Computed values

## CuAl(001) covered by BaNb4O6(001)
r²SCAN+rVV10 results
W_sep: 1.50 J/m2
d_min (film–substrate): 1.88 Å
work function of BaNb4O6 minus that of CuAl: -0.650 eV

## Fm-3m SrSe(100) on Pnnm In4Te3(010)
r²SCAN+rVV10 results
W_sep: 0.273 J/m2
d_min (film–substrate): 3.35 Å
dipole-induced potential shift at the interface: -0.953 eV

## CrB(010) covered by Ag(100)
r²SCAN+rVV10 results
W_sep: 3.41 J/m2
d_min (film–substrate): 2.50 Å
work function of Ag minus that of CrB: 0.0399 eV

## monoclinic HfZrO4(001) [ferroelectric hafnia (100)] covered by KF(100)
r²SCAN+rVV10 results
W_sep: 0.887 J/m2
d_min (film–substrate): 2.17 Å
dipole-induced potential shift at the interface: -3.12 eV

## rhombohedral Al2O3(0001) covered by hexagonal C(0001)
r²SCAN+rVV10 results
remark: this method failed a lab check: work of separation
W_sep: 0.504 J/m2

## Pm-3m KMgF3(110) on I-42d AgAlS2(101)
r²SCAN+rVV10 results
W_sep: 1.14 J/m2
d_min (film–substrate): 1.79 Å
dipole-induced potential shift at the interface: -1.56 eV

## P-3m1 MgCl2(0001) on P42/nmc HgI2(001)
r²SCAN+rVV10 results
W_sep: 0.148 J/m2
d_min (film–substrate): 3.78 Å
dipole-induced potential shift at the interface: 0.0114 eV

## Ag2MoO4(110) covered by RbI(110)
r²SCAN+rVV10 results
W_sep: 0.676 J/m2
d_min (film–substrate): 2.63 Å
dipole-induced potential shift at the interface: -1.03 eV

## P63/mcm Sc5Si3(10-10) on Pnnm NiSb2(110)
r²SCAN+rVV10 results
W_sep: 2.55 J/m2
d_min (film–substrate): 2.29 Å
work function of Sc5Si3 minus that of NiSb2: -1.41 eV

## R-3m NaErS2(10-14) on F-43m ZnS(110)
r²SCAN+rVV10 results
W_sep: 0.708 J/m2
d_min (film–substrate): 2.43 Å
dipole-induced potential shift at the interface: -1.45 eV

## Re(0001)/C-terminated MoC(0001) (tungsten carbide structure)
r²SCAN+rVV10 results
W_sep: 7.05 J/m2
work of adhesion Wad (at most 2γ_metal): 6.41 J/m2
contact angle (CA): 0 degrees
interlayer distance at the interface: 1.46 Å

## AcOCl(001) covered by LaSeF(10-10)
r²SCAN+rVV10 results
W_sep: 0.716 J/m2
d_min (film–substrate): 2.53 Å
dipole-induced potential shift at the interface: 0.0545 eV

## Im-3m K(111) on Fm-3m CaF2(111)
r²SCAN+rVV10 results
remark: this method failed a lab check: work of separation
W_sep: 0.158 J/m2

## KSmS2(0001) covered by PbClF(001)
r²SCAN+rVV10 results
W_sep: 0.184 J/m2
d_min (film–substrate): 3.29 Å
dipole-induced potential shift at the interface: 1.31 eV

## YAg(110) covered by Zr(10-10), fit 2
r²SCAN+rVV10 results
W_sep: 2.58 J/m2
d_min (film–substrate): 2.77 Å
work function of Zr minus that of YAg: 0.305 eV

## Fm-3m Al(100) on Pm-3n Nb3Te(100), fit 3
r²SCAN+rVV10 results
W_sep: 3.39 J/m2
d_min (film–substrate): 2.72 Å
work function of Al minus that of Nb3Te: 0.562 eV